With r2SCAN, we obtain for an O vacancy in a TiN(001)/monoclinic HfO₂(010)/TiN(001) stack (distance to the outermost electrode plane 6.9 Å, interface 2, in HfO₂ (monoclinic), coordination 4 Hf, sheet density 9.4×10¹³ cm⁻²) (remark: one site in one model) a q at EF of the electrode of 0.00 e, a Bader electron transfer from the defect to the electrode of -0.01 and a closest Hf-Hf approach across the vacancy of 3.28 angstrom.
With LAK, we obtain for Al on Zr's site in a stack of monoclinic ZrO2(010) between TiN(001) electrodes (10.7 Å from the electrode's outer plane at interface 2, in the monoclinic ZrO2, at a site bonded to 7 O, 9.2×10¹³ per cm²) (remark: one site in one model) a q at EF of the electrode of -1 e, a Bader electron transfer from the defect to the electrode of -0.34 and a Bader charge of the Al atom of 2.60 e.
With LAK, we obtain for interstitial O in a stack of monoclinic HfO2(010) between Mo(110) electrodes with 5.6 more O per nm² (in HfO₂ (monoclinic), d = 6.4 Å from the outer electrode plane at interface 1, 9.4x10^13 cm^-2) (remark: one site in one model; the defect moves or rebonds away from this site) a q at EF of the electrode of -2 e, a Bader electron transfer from the defect to the electrode of -0.83 and a Bader charge of the O atom of -1.36 e.
With r2SCAN, we obtain for the Al-for-Zr substitution in a metal-insulator-metal structure (W(001) electrodes, orthorhombic Hf₀.₅Zr₀.₅O₂) (interface 2, orthorhombic Hf₀.₅Zr₀.₅O₂ side, 8.0 Å from the electrode's outermost atomic plane, site with 7 bonds to O, sheet density 7.5×10¹³ cm⁻²) (remark: one site in one model) a q at EF of the electrode of -1 e, a Bader electron transfer from the defect to the electrode of -0.22, a Bader charge of the Al atom of 2.60 e and a closest-neighbor bond length of the Al atom, to O of 1.92 angstrom.